ScNi3Zn9 (#12)
functional: r2SCAN
ρ: 7.57 g cm⁻³
formation energy ΔEcp relative to the most competing phases: -2 meV atom⁻¹
cohesive energy: 2.66 eV per atom
density of states at the Fermi energy: 0.38 per eV per atom

pyrochlore La2Hf2O7 (Fd-3m)
functional: LDA
net magnetization: 0.00 μB per atom

tetradymite-type Sb2Te2Se (R-3m)
functional: Boltzmann equation in r²SCAN+rVV10
coherence fraction κC/(κP + κC) at 300 K from r2SCAN BTE calculations: 8.47 %
κL,max/κL,min at 300 K (r2SCAN, BTE): 3.73
minimum over directions of the lattice thermal conductivity κl at 300 K from r2SCAN Boltzmann transport: 0.68 W/m·K
mean phonon Γ/ω at 300 K (r2SCAN BTE): 3.39 %
Tr(κL)/3 at 300 K from DFT (r2SCAN) and the Boltzmann transport equation: 1.92 W/m·K

Ti3W (#11)
functional: r2SCAN
Fermi velocity: 2.61 10⁵ m/s
plasma frequency ωp along a: 3.36 eV
plasma energy along the b direction: 5.03 eV
c-axis plasma frequency: 2.93 eV